DFT results

reaction N2H4* → 2 NH2* on Ru(0001) precovered with 1.9 (EtCp) per nm², 1.59 nm² cell by r2SCAN+rVV10//rev-vdW-DF2 (remark: the same calculation in rev-vdW-DF2 missed its lab check on clean surfaces' barriers; any barrier to entering the layer is left out) → transition-state level on the energy profile, with the gas-phase reactant as zero -0.94 eV
AlHI2(a) → AlHI(a) + I(a) on CoAl(110)-Al/Co by r2SCAN+rVV10//rev-vdW-DF2 (remark: the same calculation in rev-vdW-DF2 missed its lab check; the barrier may be too low, as DFT didn't follow the whole path; the slab's lower magnetic state isn't used) → transition-state level on the energy profile, with the gas-phase reactant as zero -3.58 eV